Calculated properties

Compound; Symmetry; Theory; V/N [Å^3/atom]
NaAuTe2; C2/m; optPBE-vdW; 31.9